DFT results

compound; symmetry; case; method; result; measured
Sr2BiTaO6; C2/m; -; r²SCAN+D3(BJ); hole effective mass (harmonic mean over directions) 0.492 m₀; -
Hf2ZrVN4; P3m1; on the lattice of Hf2ZrTaN4; PBEsol+DMFT; "maximum long-time d-shell magnetic moment in the paramagnetic phase 0.689 Bohr magnetons; largest unscreened (instantaneous) d-shell local moment 1.855 Bohr magnetons; ratio of the quasiparticle effective mass to the band mass 1.387"; -
BaMgAsCl; P4/nmm; -; r²SCAN; calculated VBM–CBM gap 1.97 eV; -
CdIn2Se4; I4/m; -; HSE; calculated VBM–CBM gap 1.84 eV; CdIn2Se4 (phase not stated): band gap 1.55 eV (298 K)
AgCu2Cl4; I-4; -; PET-OMat-S (machine-learned potential); cell volume per atom 24.8 Å³/atom; -
K2PdS2; Cmc2_1; -; GGA-PBEsol; static dielectric constant 9.4; -
ordered In0.75Al0.25Sb0.5As0.5; R3m; -; HSE; average DOS within approximately ±0.2 eV of the Fermi level 0.023 states/eV per atom; -
Ta4Pd3Pt3; Cmmm; -; GGA-PBEsol; enthalpy of formation -0.50 eV per atom; -
ZnAl2Se4; P-42m; -; PBEsol+U; static dielectric constant 9.4; -
Al4AsS3; I4/mmm; +3.6% uniaxial strain along [001]; HSE; wavenumber of the lowest-lying optical phonon at the Brillouin zone centre (negative if imaginary) -128.4 cm-1; -
ZrTiSi; Ima2; -; PET-MAD-S 1.6 (machine-learned potential); wavenumber of the lowest-lying optical phonon at the Brillouin zone centre (negative if imaginary) 152.5 cm-1; -
RbBrF2; R-3m; -; vdW-DF-cx; calculated smallest valence-to-conduction band gap at the same k-point 2.720 eV; -